Calculated properties

Calculations on AgAl4 in P-6m2 ((11-20) plane strained biaxially by +2%) with PBEsol yield a lattice strain perpendicular to the (11-20) planes of -2.380 %.
With PBE, we obtain for FeBC in P6_3mc ((11-20) plane strained biaxially by -0.5%) a lattice strain perpendicular to the (11-20) planes of 0.124 %.
Calculations on alpha-quartz SiO2 in P3221 (-0.75% biaxial strain in the (11-20) plane) with PBEsol yield a lattice strain perpendicular to the (11-20) planes of 0.145 %.
Calculations on hcp Os ((11-20) plane strained biaxially by +1%) with PBE yield a lattice strain perpendicular to the (11-20) planes of -0.550 %.
Calculations on Cd3Mg4S4Se3 in R3m (-1.2% biaxial strain in the (11-20) plane) with PBEsol yield a lattice strain perpendicular to the (11-20) planes of 1.229 %.
With PBEsol, we obtain for BaSr2Ti3O9 in P-3m1 ((11-20) plane strained biaxially by +1%) a lattice strain perpendicular to the (11-20) planes of -0.608 %.
Calculations on Y2ScInN4 in R3m (-2.4% biaxial strain in the (11-20) plane) with PBEsol yield a lattice strain perpendicular to the (11-20) planes of 1.547 %.
With r2SCAN, we obtain for β-WSi2 ((11-20) plane strained biaxially by +2%) a lattice strain perpendicular to the (11-20) planes of -0.960 %.